DFT results

With r2SCAN, we obtain for TiMoSe₃Te (space group #156) a density of states within about 0.4 eV of the Fermi energy of 0.351 states/eV per atom.